First-principles data

amorphous multicomponent oxide with In, Ga and Zn cations in a mole ratio of 4:1:1, H atom (neighbours In at 1.75 Å (which has 4 O), In at 2.19 Å (3 O); nearest O at 2.45 and 2.54 Å) at an O vacancy holding one H (charge -1; as H on metal; the missing O was bonded to 4 In; nearest metals In at 1.6 Å, In at 2.0 Å, In at 2.3 Å, In at 2.7 Å and In at 3.8 Å); r2SCAN (remark: such values missed their lab check, which had only other elements; a learned potential made the glass; it may ionize in a larger cell; metals trap two of the electrons, and in HSE06 such forms are almost never as stable as charge +1); nuclear quadrupole coupling constant C_Q of ²H 0.062 MHz; EFG asymmetry parameter η 0.17
a Si vacancy near the interface of SiO2 on the polar faces of 4H-SiC (model 3), 3.2 Å into the 4H-SiC from interface 1, the Si face, (0001), of 4H-SiC against SiO2, at a site bonded to 4 C; HSE06 (remark: one site in one model; this method missed its lab check); -1/-2 trap level above the valence band edge of 4H-SiC 1.97 eV; thermodynamic charge-transition level ε(-1/-2) below the conduction-band minimum of 4H-SiC 1.16 eV; Fermi level above the amorphous SiO2 VBM at which charge states -1 and -2 have equal formation energy 4.45 eV; thermodynamic transition level (-1/-2), energy below the conduction band minimum of amorphous SiO2 3.02 eV; -2/-3 trap level above the valence band edge of 4H-SiC 2.80 eV; thermodynamic charge-transition level ε(-2/-3) below the conduction-band minimum of 4H-SiC 0.34 eV
amorphous In-Ga-Zn oxide (In:Ga:Zn = 1:1:2), O atom (bonded to 1 In, 1 Ga and 2 Zn; 3.13 Å from the defect) at an O vacancy holding one H (charge +1; as H on metal; the missing O was bonded to 2 In and 2 Zn; nearest metals Zn at 1.7 Å, In at 2.2 Å, In at 2.5 Å, Zn at 2.7 Å and Ga at 3.2 Å); r2SCAN (remark: such values missed their lab check; a learned potential made the glass); nuclear quadrupole coupling constant C_Q of ¹⁷O 1.81 MHz; EFG asymmetry parameter η 0.84
a-In-Zn-O (cation ratio In:Zn = 1:5), O atom (bonded to 4 Zn; 3.68 Å from the defect) at an O vacancy (charge +2; the missing O was bonded to 3 In and 1 Zn; nearest metals In at 2.3 Å, In at 2.4 Å, In at 2.7 Å, Zn at 2.8 Å and Zn at 3.2 Å); LAK on r²SCAN geometries (remark: such values missed their lab check; a learned potential made the glass); nuclear quadrupole coupling constant C_Q of ¹⁷O -1.92 MHz